(CH3)2NNH2* dissociation into N(CH3)2* and NH2* on Mo(110) with 1.8 preadsorbed CH2CHCHCH2 per nm², simulation cell of 1.12 nm² in the surface plane
functional: harmonic transition-state theory on r²SCAN+rVV10//rev-vdW-DF2
remark: the same calculation in rev-vdW-DF2 missed its lab check on clean surfaces' barriers; the layer has a lower arrangement that the search missed; any barrier to entering the layer is left out; may be too fast, as any rise to the separated fragments isn't counted
log10(reaction probability per collision from the gas) at 300 °C, site blocking by the layer ignored: 0.0

conversion of adsorbed HCOOH to adsorbed COOH plus adsorbed hydrogen on Ru(0001) covered beforehand by 1.3 DMBD per nm², 1.59 nm² cell, dmbd: 2,3-dimethylbutadiene
functional: harmonic transition-state theory on optB88-vdW//rev-vdW-DF2
remark: the same calculation in rev-vdW-DF2 missed its lab check on clean surfaces' barriers; any barrier to entering the layer is left out
log10(reaction probability per collision from the gas) at 300 °C, site blocking by the layer ignored: -0.1